Computed values

HSE run on Si3N4 glass, substitutional vanadium impurity at the silicon site, site average (remark: this method missed its lab check in oxides; a learned potential made the glass) finished: vertical level above valence band (charge +1 to 0) = 1.62 eV, vertical level below conduction band (charge +1 to 0) = 2.59 eV, vertical level above valence band (charge 0 to -1) = 3.03 eV, vertical level below conduction band (charge 0 to -1) = 1.18 eV, vertical level above valence band (charge -1 to 0) = 1.29 eV, vertical level below conduction band (charge -1 to 0) = 2.92 eV